Simulation summary

[PBE] Zn₃GeSSe₂Te (Pm, monoclinic): energy of formation = -0.47 eV per atom
[PW91] Ag₄PdNiSn₂ (P-4m2, tetragonal) (remark: doubtful): density of states at the Fermi level = 0.425 states/eV per atom
[GFN1-xTB (tight binding)] Ti₄CN₃ (P4/mmm, tetragonal), -1% [001] uniaxial strain: volume = 9.3 Å³ per atom
[LDA] ScBi₂SbTe₆ (R3m, rhombohedral), under biaxial strain of +2.4% in the (0001) plane, other dimensions fixed: theoretical smallest direct gap = 0.410 eV